* (110) zinc-blende MgTe surface, MgTe-terminated, with MgTe beneath, from the bulk band edges: DFT-HSE06 electron affinity 3.03 eV
* (103) tetragonal AgCuAl$_{2}$Se$_{4}$ surface (I$\bar{4}$2m), terminated by a half layer of Ag, with Se beneath, from the bulk band edges: DFT-r2SCAN electron affinity 4.06 eV
* (001) monoclinic KMo$_{2}$O$_{2}$Cl$_{7}$ surface (C2/c), Cl-terminated, with Cl beneath, from the bulk band edges: r²SCAN+U+rVV10 electron affinity 5.14 eV
* (100) half-Heusler ScNiBi surface, ScBi-terminated, with Ni beneath, from the bulk band edges: DFT-HSE06 electron affinity 3.32 eV
* (001) tetragonal NiNb$_{2}$O$_{6}$ surface (P4$_{2}$/mnm), terminated by a half layer of NiO$_{2}$, with NbO$_{2}$ beneath, from the bulk band edges: DFT-HSE06 electron affinity 3.45 eV
* (110) monoclinic ordered In$_{1.75}$Ga$_{0.25}$O$_{3}$ surface (C2/c), InO$_{2}$-terminated, with Ga$_{2}$O$_{2}$ beneath, from the bulk band edges: DFT-HSE06 electron affinity 4.69 eV
* (10$\bar{1}$4) rhombohedral CaGa$_{2}$As$_{2}$O$_{7}$ surface (R32), O-terminated, with Ga, O and O beneath, from the bulk band edges: DFT-r2SCAN electron affinity 1.90 eV
* (100) orthorhombic Al$_{4}$SnO$_{7}$ surface (Pmn2$_{1}$), SnO-terminated, with AlO beneath, from the bulk band edges: DFT-r2SCAN electron affinity 2.17 eV
* Sr6Y2Al4O15 (C2), (100) surface, ending in O over O and SrYO, from the bulk band edges: DFT-r2SCAN electron affinity 1.31 eV
* SrCaSn (Pnma), (101) surface, ending in SrSn over Sr, from the bulk band edges: DFT-HSE06 electron affinity 2.45 eV
* (001) orthorhombic Sc$_{2}$GeS$_{4}$ surface (Pnma), S-terminated, with Ge beneath, from the bulk band edges: DFT-r2SCAN electron affinity 4.52 eV
* (101) tetragonal BaVSi$_{2}$O$_{7}$ surface (I4/m), O-terminated, with O and V beneath, from the bulk band edges: DFT-HSE06 electron affinity 3.47 eV
* Ba2CaO2F2 (I4/mmm), (101) surface, ending in F over Ba, from the bulk band edges: DFT-r2SCAN electron affinity 0.21 eV
* (0001) rhombohedral NiPdO$_{3}$ surface (R$\bar{3}$), Ni-terminated, with 3 O beneath, from the bulk band edges: DFT-HSE06 electron affinity 3.82 eV
* (100) orthorhombic CuCdVO$_{4}$ surface (Cmcm), O-terminated, with CuCdVO$_{2}$ beneath, from the bulk band edges: DFT-HSE06 electron affinity 3.43 eV
* Ge3Sb4O12 (I-43d), (100) surface, ending in half a plane of Ge over 2 O, from the bulk band edges: DFT-HSE06 electron affinity 2.33 eV
* (001) tetragonal BaBi$_{2}$Ta$_{2}$O$_{9}$ surface (I4/mmm), terminated by 2 O, with Ta beneath, from the bulk band edges: DFT-HSE06 electron affinity 3.83 eV
* CaSnO3 (Imma), (101) surface, ending in O over Sn2O2, from the bulk band edges: DFT-HSE06 electron affinity 2.90 eV
* (100) tetragonal CaAg$_{2}$GeS$_{4}$ surface (I$\bar{4}$2m), terminated by 2 S, with CaAg$_{2}$Ge beneath, from the bulk band edges: DFT-r2SCAN electron affinity 4.55 eV
* (010) orthorhombic SrPdO$_{3}$ surface (C222$_{1}$), terminated by a half layer of Sr$_{2}$O$_{2}$, with 2 O beneath, from the bulk band edges: DFT-r2SCAN electron affinity 3.64 eV
* (21$\bar{3}$4) rhombohedral TiTa$_{3}$O$_{6}$ surface (R$\bar{3}$), terminated by TiO$_{2}$ (out of TiTa$_{3}$O$_{6}$), with TaO$_{2}$ (out of TiTa$_{3}$O$_{6}$), TiTa$_{2}$O$_{4}$ (out of TiTa$_{3}$O$_{6}$), Ta$_{3}$O$_{4}$ (out of TiTa$_{3}$O$_{6}$) and TiTa$_{3}$O$_{6}$ beneath, from the bulk band edges: DFT-HSE06 electron affinity 2.86 eV
* (10$\bar{1}$) triclinic ZnNi$_{9}$O$_{10}$ surface (P$\bar{1}$), terminated by 2 O (out of Ni$_{2}$O$_{2}$), with 2 Ni (out of Ni$_{2}$O$_{2}$), Ni$_{2}$O$_{2}$ and ZnNiO$_{2}$ beneath, from the bulk band edges: DFT-HSE06 electron affinity 3.54 eV
* Bi2Te3 (C2/m), (001) surface, ending in 2 Te over Bi, from the bulk band edges: r²SCAN+rVV10 electron affinity 4.83 eV; vs experiment: Bi2Te3 (R-3m): electron affinity 5.2 eV
* (001) tetragonal ordered Cd$_{0.75}$Zn$_{0.25}$Te surface (I$\bar{4}$2m), terminated by a half layer of Cd, with 2 Te beneath, from the bulk band edges: DFT-HSE06 electron affinity 3.75 eV
* (110) orthorhombic BeSiAsP surface (I2$_{1}$2$_{1}$2$_{1}$), BeSiAs$_{2}$-terminated, with BeSiP$_{2}$ beneath, from the bulk band edges: DFT-HSE06 electron affinity 4.23 eV
* (120) wurtzite-stannite Cu$_{2}$MnGeS$_{4}$ surface, CuS-terminated, with MnS and S beneath, from the bulk band edges: DFT-HSE06 electron affinity 3.65 eV
* (100) alpha-SrTa$_{2}$O$_{6}$ surface, terminated by 2 O, with Sr beneath, from the bulk band edges: DFT-HSE06 electron affinity 2.85 eV
* Ca4NiO6 (R-3c), (01-12) surface, ending in half a plane of Ca over O, from the bulk band edges: r²SCAN+U electron affinity 1.05 eV
* (001) monoclinic CuNb$_{2}$O$_{6}$ surface (P2$_{1}$/c), O-terminated, with 2 O beneath, from the bulk band edges: DFT-r2SCAN electron affinity 6.27 eV
* (112) CuAu-ordered GaAs$_{0.5}$P$_{0.5}$ surface, Ga$_{2}$AsP-terminated, with Ga$_{2}$AsP beneath, from the bulk band edges: DFT-r2SCAN electron affinity 3.73 eV
* (100) orthorhombic BaLaAgTe$_{2}$S surface (Cmcm), BaLaAgTe$_{2}$S-terminated, with BaLaAgTe$_{2}$S beneath, from the bulk band edges: r²SCAN+rVV10 electron affinity 3.32 eV
* (112) tetragonal Ba$_{2}$Ca$_{2}$BiSbS surface (I4mm), terminated by a half layer of Ca, with Ba and Sb beneath, from the bulk band edges: DFT-HSE06 electron affinity 1.72 eV